First-principles data

Calculations on Ca$_{3}$STe$_{2}$ [P$\bar{3}$m1] with GGA-PBEsol yield a bulk modulus of 46 GPa. Calculations on Rh7Sn [Fm-3m] with PET-OMat-S (machine-learned potential) yield a bulk modulus of 221 GPa. With r²SCAN, we obtain for ScPtPd$_{2}$ [P4/mmm] a bulk modulus of 178 GPa. Calculations on Cu$_{2}$AlGaO$_{4}$ [R$\bar{3}$m] with HSE yield a bulk modulus of 176 GPa. Calculations on Y$_{2}$ScInN [P4/mmm] with AM05 yield a bulk modulus of 98 GPa. Calculations on CdHg$_{2}$Zn$_{2}$S$_{5}$ [R3m] with Stillinger-Weber (force field) yield a bulk modulus of 81 GPa. With PET-OMat-S (machine-learned potential), we obtain for Fe$_{2}$S$_{3}$N [C2/m] (C2/m configuration, 50% heteroatomic pairs) a bulk modulus of 180 GPa. Calculations on Ti$_{2}$Fe$_{2}$Co$_{2}$AlGa [P$\bar{4}$m2] (in the Ti$_{2}$Fe$_{2}$Ir$_{2}$AlGa lattice) with r²SCAN yield a bulk modulus of 133 GPa. With GGA-PBEsol, we obtain for Rb2ReF6 [P-3m1] (on the lattice of K2ReF6) a bulk modulus of 49 GPa. With PET-OMat-S (machine-learned potential), we obtain for SrBiFeSnO$_{6}$ [R3] (in the SrBiFeTiO$_{6}$ lattice) a bulk modulus of 156 GPa. Calculations on BiSF [P6$_{3}$mc] with rev-vdW-DF2 yield a bulk modulus of 53 GPa. With PET-OMAD-S (machine-learned potential), we obtain for CdInPS [R3m] a bulk modulus of 60 GPa. Calculations on TiS [P$\bar{6}$m2] with r²SCAN yield a bulk modulus of 149 GPa. Calculations on CoIr$_{2}$Si$_{4}$ [C2/m] with SevenNet-l3i5 (machine-learned potential) yield a bulk modulus of 170 GPa. With PET-OMat-S (machine-learned potential), we obtain for Ir$_{8}$Fe [I4/mmm] a bulk modulus of 258 GPa. With PET-OMat-S (machine-learned potential), we obtain for Ru$_{6}$Rh$_{4}$CuNi [P3m1] a bulk modulus of 248 GPa. Calculations on WP [I4$_{1}$md] with GGA-PBEsol yield a bulk modulus of 262 GPa. With SevenNet-0 (machine-learned potential), we obtain for Zr$_{6}$C$_{2}$N [P$\bar{3}$1m] (remark: doubtful: the cell is unstable against strain in DFT) a bulk modulus of 143 GPa. Calculations on Mn$_{4}$NiIr$_{3}$ [I4/mmm] with MACE-MPA-0 (machine-learned potential) yield a bulk modulus of 210 GPa. Calculations on Sn$_{2}$BO$_{3}$Br [P321] with MACE-MPA-0 (machine-learned potential) yield a bulk modulus of 30 GPa. With GGA-PBEsol, we obtain for Sn$_{2}$HfO$_{4}$ [P4$_{2}$/mbc] a bulk modulus of 59 GPa. Calculations on HfTi$_{2}$Al$_{2}$N$_{5}$ [R$\bar{3}$m] with PET-OMat-S (machine-learned potential) yield a bulk modulus of 242 GPa. Calculations on HfIrSb [P$\bar{4}$2m] with GGA-PBEsol yield a bulk modulus of 155 GPa. Calculations on Al4BiAs2 [P1] with PET-OMat-S (machine-learned potential) yield a bulk modulus of 49 GPa.